{"compound": "hexagonal VSn", "space_group": "P6/mmm", "method": "GGA-PBEsol", "mean atomic volume [Å³/atom]": 19.3}
{"compound": "tetragonal Fe4Ti2SiGe", "space_group": "P4/nmm", "system": "superlattice with a 2 + 2 repeat", "method": "PET-OMat-S+D3(BJ) (machine-learned potential)", "mean atomic volume [Å³/atom]": 11.4}
{"compound": "cubic HfAuGa", "space_group": "F-43m", "method": "PET-MAD-S 1.6 (machine-learned potential)", "mean atomic volume [Å³/atom]": 20.0}
{"compound": "tetragonal InGaBiAs", "space_group": "P-4m2", "system": "superlattice with a 2 + 2 repeat", "method": "GGA-PBEsol", "mean atomic volume [Å³/atom]": 29.8}
{"compound": "rhombohedral Hf4InGaC2", "space_group": "R-3m", "system": "superlattice with a 2 + 2 repeat", "method": "GGA-PBEsol", "mean atomic volume [Å³/atom]": 16.5}
{"compound": "orthorhombic PdPtSe4", "space_group": "Pca21", "system": "superlattice with a 2 + 2 repeat", "method": "PET-OMAD-S (machine-learned potential)", "mean atomic volume [Å³/atom]": 19.3}
{"compound": "K2AlInSb2", "space_group": "P21/m", "system": "4 + 4 superlattice", "method": "HSE06", "mean atomic volume [Å³/atom]": 34.9}
{"compound": "tetragonal MgHgCd2Se4", "space_group": "I-4", "system": "superlattice with a 1 + 1 repeat", "method": "r²SCAN", "mean atomic volume [Å³/atom]": 28.4}